DFT results

amorphous InGaZnO4, In atom (bonded to 5 O at 2.06 to 2.22 Å), defect-free, quenched sample 5
functional: HSE06 on r²SCAN geometries
remark: such values missed their lab check, which had only other elements; a learned potential made the glass; the sign means little, as η is near 1
quadrupole coupling C_Q of ¹¹⁵In: -229 MHz